Task: estimate the N12 result for a neutral Ni monovacancy in SnNiCu$_{2}$O$_{4}$ [P2/m] (32-site supercell, all Δμ = 0 relative to the elemental phases) (remark: doubtful: it includes the strain energy of another functional's geometry).
Answer: E$_{form}$ 1.3 eV

Q: What does hybrid DFT (HSE06) give for an ordered Cd$_{0.6}$Hg$_{0.4}$Se$_{0.2}$Te$_{0.8}$(100) slab [Imm2] (9.1-Å-thick slab)?
A: The valence band maximum below the vacuum level is 5.6 eV.

Task: estimate the OFR2 result for RhFeNb$_{6}$ [Pm-3].
Answer: density of electronic states g(E) within roughly 0.4 eV on either side of the Fermi level 0.833 states/eV per atom

Task: estimate the hybrid DFT (HSE06) result for WGeAs [C2/m].
Answer: calculated ε(lowest unoccupied) − ε(highest occupied) 0.000 eV

Task: estimate the DFT-PBEsol result for AlZnDy [P-62m].
Answer: net magnetization 1.6 Bohr magnetons per atom

Q: What does DFT (r2SCAN) give for ordered Sn$_{0.3}$Si$_{0.7}$ [Imm2]?
A: The unit-cell parameter a is 4.047 Å, the unit cell dimension b is 4.091 Å and the unit-cell parameter c is 29.08 Å.

Q: What does r2SCAN+D3(BJ) give for neutral He at an interstitial site in Sn$_{3}$In$_{3}$Se$_{8}$ [R-3m] (28-site supercell, all Δμ = 0 relative to the elemental phases) (remark: doubtful: it includes the strain energy of another functional's geometry)?
A: The E$_{form}$ is 0.2 eV.

Q: What does DFT (r2SCAN) give for a Pd$_{4}$Cr(001) slab [I4/m] (3.9-Å-thick slab) (remark: not the ground state)?
A: The E$_{surf}$ is 1.7 J/m2.

Task: estimate the DFT-PBEsol result for DyNaSe$_{2}$ [R-3m].
Answer: cell volume per atom 25 Å³ per atom

Task: estimate the DFT (LDA) result for AgZnMgF$_{5}$ [Cmc2$_{1}$].
Answer: electron effective mass m* 0.49 m0

Q: What does HSE12 give for a SnMgF$_{6}$(11-20) slab [R-3] (8.0-Å-thick slab)?
A: The calculated min. direct gap is 7.829 eV.

Q: What does hybrid DFT (HSE06) give for a Ga$_{3}$NiBa(100) slab [I4mm] (4.4-Å-thick slab)?
A: The density of electronic states g(E) within roughly 0.2 eV on either side of the Fermi level is 0.693 states/eV per atom.

Task: estimate the optB88-vdW result for Ni replacing Zr in Zr$_{2}$Si [I4/mcm] (site fraction 1/16).
Answer: density of electronic states g(E) within roughly 0.4 eV on either side of the Fermi level 0.703 states/eV per atom

Q: What does DFT-PBEsol give for VTi$_{2}$O$_{4}$ [Fdd2]?
A: The lowest ω$_{opt}$(Γ) (< 0 if imaginary) is -172.8 cm⁻¹.

Q: What does HISS give for a (001) film of FeRh2Al8 (about 11 Å thick (on the ordered crystal's own axes), with In for the outermost Al) (remark: doubtful)?
A: The work function is 4.5 eV.

Task: estimate the DFT-PBEsol result for an AlNiS$_{2}$(110) slab [I-42d] (7.3-Å-thick slab).
Answer: average nearest-neighbor distance ⟨d$_{NN}$⟩ 2.204 Å, distance between the top and bottom atomic planes of the slab 6.346 Å and smallest interatomic separation 2.147 Å

Q: What does r2SCAN+SOC give for Sn replacing Ti in D019 InTi$_{3}$ [P6$_{3}$/mmc] (site fraction 1/18)?
A: The density of electronic states g(E) within roughly 0.4 eV on either side of the Fermi level is 1.097 states/eV per atom.

Task: estimate the DFT (r2SCAN) result for a GaZnFe$_{4}$(110) slab [C2/m] (14.0-Å-thick slab).
Answer: work function 3.8 eV

Q: What does SCAN+rVV10 give for the (100) surface of In2AlAs2Sb [I-4m2] (10.8 Å film) (remark: doubtful: it includes the strain energy of another functional's geometry)?
A: The E$_{surf}$ is 0.7 J/m2.

Q: What does r2SCAN+rVV10 give for W$_{3}$Fe [Fm-3m] (remark: doubtful: it includes the strain energy of another functional's geometry)?
A: The formation energy per atom is 0.2 eV atom⁻¹.

Q: What does DFT (r2SCAN) give for Cd4SSe2Te [Pma2]?
A: The unit-cell parameter a is 8.742 Å, the unit cell dimension b is 8.742 Å and the unit-cell parameter c is 6.155 Å.

Task: estimate the DFT (r2SCAN) result for Mo replacing Rh (12-fold site) in Al$_{5}$Rh$_{2}$ [P6$_{3}$/mmc] (site fraction 1/8).
Answer: density of electronic states g(E) within roughly 0.4 eV on either side of the Fermi level 0.300 states/eV per atom

Task: estimate the PET-OMAD-S+D3(BJ) (machine-learned potential) result for SbAsTe$_{3}$ [Pnma].
Answer: G$_{VRH}$ 15.03 GPa, Young's modulus (Voigt–Reuss–Hill average) 39.46 GPa and isotropic Poisson ratio (VRH) 0.313

Q: What does DFT (r2SCAN) give for a neutral Ti monovacancy in BiPd$_{6}$Ti [P4/mmm] (32-site supercell, all Δμ = 0 relative to the elemental phases)?
A: The E$_{form}$ is 3.0 eV.

Task: estimate the r2SCAN+SOC result for the (001) surface of Pt2Cu [I4/mmm] (16.7 Å film).
Answer: E$_{surf}$ 2.0 J/m2

Q: What does PBEsol+SOC give for a V$_{2}$TaN(001) slab [C2/m] (5.6-Å-thick slab)?
A: The density of electronic states g(E) within roughly 0.2 eV on either side of the Fermi level is 0.981 states/eV per atom, the largest atomic spin magnetic moment is 1.113 Bohr magnetons and the maximum absolute m$_{orb}$ over all atomic sites is 0.064 Bohr magnetons.

Task: estimate the vdW-DF-C09 result for V2MnPd6 [C2/m] (remark: doubtful).
Answer: net magnetization 0.3 Bohr magnetons per atom

Q: What does DFT-PBEsol give for an Au$_{2}$Ti(101) slab [I4/mmm] (12.7-Å-thick slab)?
A: The net magnetization is 0.1 Bohr magnetons per atom.

Q: What does DFT-PBEsol give for the (100) surface of GaAl4AsSb4 [Imm2] (8.6 Å film)?
A: The valence band maximum below the vacuum level is 4.9 eV.

Q: What does MACE-MPA-0 (machine-learned potential) give for a Zn$_{2}$HgTe$_{3}$(010) slab [Cc] (6.6-Å-thick slab)?
A: The E$_{surf}$ is 0.1 J/m2.

Task: estimate the PBEsol+DMFT result for Nb replacing Mn in NaCl-type MnN (site fraction 1/16) (remark: not the ground state).
Answer: largest long-lived d-shell local moment in the paramagnetic state 3.788 Bohr magnetons and largest instantaneous d-electron local moment 3.961 Bohr magnetons

Task: estimate the DFT (r2SCAN) result for a slab cut parallel to the (001) plane of AgCl (t ≈ 8 Å, outermost Ag atoms replaced with Rb).
Answer: calculated energy band gap 0.0 eV